Simulation summary

| crystal | space group | theory | remark | energy of mixing from TiSn2SiO8 and TiZr2SiO8 in the C2/m structure [meV/atom] |
|---|---|---|---|---|
| TiZrSnSiO8 | P-1 | revPBE | doubtful: it includes the strain energy of another functional's geometry | 12.04 |